Calculated properties

r2SCAN+rVV10 run on slab model of the tetragonal HfO2 (100) surface (P42/nmc, free-standing, 8 cation layers), 2 oxygen per 37 Å² of each face exchanged for 2 fluorine apiece, indices for lattice parameters 3.6, 3.6 and 5.2 Å (remark: not checked against measurements) finished: E(parent bulk) − E(monoclinic P21/c bulk) = 127.8 meV per cation
PBEsol on r2SCAN+rVV10 geometries run on a free-standing (111) film of 5 cation layers cut from polar orthorhombic (Pca21) ZrO2, polar axis c, with 3 HCl taken up on each face per 46 Å² cell (remark: not checked against measurements) finished: E(parent bulk) − E(monoclinic P21/c bulk) = 52.3 meV per cation
LDA on r2SCAN+rVV10 geometries run on a free-standing (111) film of 2 cation layers cut from polar orthorhombic (Pca21) Hf0.5Zr0.5O2, polar axis c, Hf and Zr in alternate planes, bare (remark: not checked against measurements) finished: E(parent bulk) − E(monoclinic P21/c bulk) = 43.3 meV per cation, vacuum level step across the film (positive-polarization side minus negative-polarization side) = -0.70 eV